DFT results

* bare (110) face of NiAl, reaction [C6H6N]* + Ru(EtCp)2 → EtCp* + [C6H6N]Ru(EtCp) (Ru(EtCp)2 = bis(ethylcyclopentadienyl)ruthenium) at a full inhibitor layer of aniline (bound by aniline → C6H6N* + ½ H2; 4.3 per nm²), less one molecule per cell,, 0.92 nm² cell, gas at 10 Pa: transition-state theory on r2SCAN+rVV10 (remark: not checked against measurements; a higher saddle may lie on the way; a lower path may exist; crowded by its periodic images; from a constrained structure, not a true saddle; with estimated vibrations) log10 of the site-normalized net reaction rate in s⁻¹ at 150 °C, with competing channels neglected -39.5, log10 of the site-normalized net reaction rate in s⁻¹ at 250 °C, with competing channels neglected -32.1, log10 of the site-normalized net reaction rate in s⁻¹ at 350 °C, with competing channels neglected -27.0
* Cl-covered Cu(100) (θ = 0.5 ML, fourfold hollow, c(2×2)), reaction Ru(tmm)(CO)3 → Ru(tmm)(CO)2* + CO* (and then CO leaves to the gas; Ru(tmm)(CO)3 = tricarbonyl(trimethylenemethane)ruthenium), 1.01 nm² cell, gas at 10 Pa: transition-state theory on r2SCAN+rVV10 (remark: not checked against measurements) Arrhenius desorption energy E_des of the gaseous product, T = 250 °C 0.74 eV, log10 of the pre-exponential of the product desorption step in s⁻¹ at 250 °C 15.7, common logarithm of k_des in s⁻¹ for the volatile product at 250 °C 8.6
* hydroxylated monoclinic HfO2(-111), with 2.3 terminal OH and 2.3 bridging OH per nm², reaction O-[C3H9Si]* + Ru(EtCp)2 → O-Ru(EtCp)* + [C3H9Si]EtCp (Ru(EtCp)2 = bis(ethylcyclopentadienyl)ruthenium) at a full inhibitor layer of (dimethylamino)trimethylsilane (bound by SiMe3(NMe2) + H* → SiC3H9* + C2H7N; 3.1 per nm²), 1.31 nm² cell: ωB97M-V//r2SCAN+rVV10 (remark: not checked against measurements; from a constrained structure, not a true saddle) ΔETS (vs. separated reactants) 5.40 eV
* pristine Co(0001), reaction C2H5O* → C2H4O + H* at a full inhibitor layer of ethanol (bound by EtOH → C2H5O* + ½ H2; 5.4 per nm²), 1.47 nm² cell: optB88-vdW//r2SCAN+rVV10 (remark: r2SCAN+rVV10 missed its lab check on layers' densities and losses) activation energy 1.08 eV, reaction energy excluding product desorption 0.77 eV, ΔE_rxn to the separated products 1.22 eV, desorption energy of the gaseous by-product 0.45 eV
* amorphous SiO2 with 4.1 OH/nm², reaction O-H* + Cu(hfac)2 → O-Cu(hfac)* + Hhfac (Cu(hfac)2 = bis(hexafluoroacetylacetonato)copper), 2.90 nm² cell: optB88-vdW//r2SCAN+rVV10 (remark: r2SCAN+rVV10 missed its lab check on barriers; one patch of a glass that a learned potential made; the slab has a lower form) activation barrier relative to the adsorbed state 1.01 eV, ΔETS (vs. separated reactants) -0.58 eV
* bare (100) face of TiN, reaction Ru(EtCp)(NC4H4) → C11H12NRu* + H* (by C-H scission, with the H going to the surface's N; Ru(EtCp)(NC4H4) = (ethylcyclopentadienyl)(pyrrolyl)ruthenium), 1.16 nm² cell, gas at 10 Pa: transition-state theory on rev-vdW-DF2//r2SCAN+rVV10 (remark: this method missed its lab check on sticking probabilities; a lower, reacted state exists; crowded by its periodic images; with estimated vibrations) common logarithm of the forward reaction rate coefficient (per second, from the adsorbed state) at 250 °C 4.8
* a-Si3N4 with 4.3 NH2/nm² and 4.3 NH/nm², reaction APTES → SiC9H23NO3* (in which the surface's N-Si bond parts; APTES = (3-aminopropyl)triethoxysilane), 1.16 nm² cell, gas at 10 Pa: transition-state theory on r2SCAN+rVV10 (remark: this method missed its lab check on sticking probabilities; its edge-sharing tetrahedra may be unusually reactive; one patch of a glass that a learned potential made; other bonds change too; the slab has a lower form) log10 of the rate constant of the reverse reaction in s⁻¹ at 250 °C -3.2
* pristine Ru(0001), reaction [C2H5O]* + RuCp2 → C5H5* + [C2H5O]Ru(C5H5) (RuCp2 = bis(cyclopentadienyl)ruthenium) at a full inhibitor layer of ethanol (bound by EtOH → C2H5O* + ½ H2; 5.7 per nm²), less one molecule per cell,, 1.57 nm² cell, gas at 10 Pa: transition-state theory on r2SCAN+rVV10 (remark: not checked against measurements; a lower path may exist; an inhibitor lifts off the surface, over an unknown barrier; from a constrained structure, not a true saddle; the separated products may be too high; with estimated vibrations) log10 of the site-normalized net reaction rate in s⁻¹ at 150 °C, with competing channels neglected -13.2, log10 of the site-normalized net reaction rate in s⁻¹ at 250 °C, with competing channels neglected -10.8
* bare W(110), WF6 adsorbed on a full inhibitor layer of bis(dimethylamino)dimethylsilane (bound by SiMe2(NMe2)2 → SiC4H12N* + C2H6N*; 1.3 per nm²), less one molecule per cell,, 1.48 nm² cell: transition-state theory on rev-vdW-DF2//r2SCAN+rVV10 (remark: not checked against measurements; with estimated vibrations) Arrhenius activation energy Ea,des for desorption of the intact molecule, T = 400 °C 2.28 eV, lg(k_des/s⁻¹), molecular desorption, T = 250 °C -4.3, lg(k_des/s⁻¹), molecular desorption, T = 400 °C 0.7, lg(k_des/s⁻¹), molecular desorption, T = 550 °C 3.8
* a-WO3 with 4.1 OH/nm² (W native oxide model), reaction MoCl5 → MoCl4* + Cl* at a full inhibitor layer of ethanol (bound by EtOH + OH* → C2H5O* + H2O; 3.4 per nm²), less one molecule per cell,, 1.46 nm² cell: HSE06-D3(BJ)//r2SCAN+rVV10 (remark: not checked against measurements; a lower path may exist; one patch of a glass that a learned potential made; the top may be a constrained point on the way into the layer) ΔETS (vs. separated reactants) -0.89 eV, activation barrier relative to the adsorbed state 0.25 eV, transition-state destabilization by the inhibitor (positive if raised), inhibited minus uninhibited surface at their respective best sites 0.06 eV
* Si(100)-2×1 fully covered by H–Si–Si–OH dimers with the same orientation along the row, reaction O-H* + HfCl4 → O-HfCl3* + HCl at a full inhibitor layer of (dimethylamino)trimethylsilane (bound by SiMe3(NMe2) + H* → SiC3H9* + C2H7N; 3.4 per nm²), less one molecule per cell,, 1.18 nm² cell: r2SCAN+rVV10 (remark: not checked against measurements; from a constrained structure, not a true saddle) ΔETS (vs. separated reactants) 0.03 eV, activation barrier relative to the adsorbed state 1.02 eV, transition-state destabilization by the inhibitor (positive if raised), inhibited minus uninhibited surface at their respective best sites 0.60 eV
* amorphous Al2O3 with 7.2 OH per nm², carrying the product of O-H* + Ru(EtCp)(NC4H4) → O-Ru(EtCp)* + pyrrole, reaction Ru(EtCp)* + H2 → RuH(EtCp)* + H* (with that H on an atom that held the fragment), 1.11 nm² cell, gas at 10 Pa: transition-state theory on r2SCAN+rVV10 (remark: not checked against measurements; one patch of a glass that a learned potential made; the precursor's own reaction is doubtful; the reference surface relaxed to a lower form; the slab has a lower form) Arrhenius activation energy for reaction from the adsorbed state (250 °C) 1.03 eV, log10(ν / s⁻¹) of the reaction out of the adsorbed state at 250 °C 13.1, common logarithm of the forward reaction rate coefficient (per second, from the adsorbed state) at 250 °C 3.2, log10 of the site-normalised forward rate (s⁻¹) at 250 °C, reverse step neglected -5.3
* pristine cubic TaN(100), distorted, reaction BuSH → SBu* + H* (by S-H scission, on the surface's metal atoms; BuSH = butanethiol), 1.54 nm² cell: rev-vdW-DF2//r2SCAN+rVV10 (remark: not checked against measurements; a structure isn't fully relaxed; its electronic state is in doubt; the ideal slab's distortion is peculiar to this cell) adsorbed-product state energy with respect to the isolated reactants (with annealing of the surface) -2.44 eV
* bare W2N(001) isostructural with tetragonal β-Mo2N, reaction MoO2Cl2 → MoO2Cl* + Cl* at a full inhibitor layer of (dimethylamino)trimethylsilane (bound by SiMe3(NMe2) → SiC5H14N* + ½ H2; 2.0 per nm²), 1.46 nm² cell, gas at 10 Pa: transition-state theory on optB88-vdW//r2SCAN+rVV10 (remark: not checked against measurements; from a constrained structure, not a true saddle; its electronic state is in doubt; the slab has a lower form; with estimated vibrations) Arrhenius activation energy for reaction from the adsorbed state (400 °C) 1.11 eV, common logarithm of the forward reaction rate coefficient (per second, from the adsorbed state) at 400 °C 4.9, log10 of the rate constant of the reverse reaction in s⁻¹ at 400 °C 5.4, log10 of the site-normalised forward rate (s⁻¹) at 400 °C, reverse step neglected 4.1
* amorphous InGaZnO4 with 6.9 OH per nm², reaction O-H* + Ru(EtCp)2 → O-Ru(EtCp)* + EtCpH (Ru(EtCp)2 = bis(ethylcyclopentadienyl)ruthenium) at a full inhibitor layer of aniline (bound by aniline + OH* → C6H6N* + H2O; 4.3 per nm²), less one molecule per cell,, 1.16 nm² cell, gas at 10 Pa: transition-state theory on optB88-vdW//r2SCAN+rVV10 (remark: not checked against measurements; a spectator ligand has slipped on or left its metal; an upper limit; assumes that the by-product leaves freely; crowded by its periodic images; from a constrained structure, not a true saddle; one patch of a glass that a learned potential made; the final products' energy is unknown; the slab has a lower form; with estimated vibrations) log10 of the site-normalized net reaction rate in s⁻¹ at 150 °C, with competing channels neglected -26.9, log10 of the site-normalized net reaction rate in s⁻¹ at 250 °C, with competing channels neglected -22.0, log10 of the site-normalized net reaction rate in s⁻¹ at 350 °C, with competing channels neglected -18.8
* H-capped germanium (100)-(2×1) surface, one H on each atom of the dimers, reaction Ru(tmm)(CO)3 → Ru(tmm)(CO)2* + CO (Ru(tmm)(CO)3 = tricarbonyl(trimethylenemethane)ruthenium), 1.28 nm² cell, gas at 10 Pa: transition-state theory on ωB97M-V//r2SCAN+rVV10 (remark: r2SCAN+rVV10 missed its lab check on sticking probabilities; with estimated vibrations) common logarithm of the forward reaction rate coefficient (per second, from the adsorbed state) at 250 °C -1.2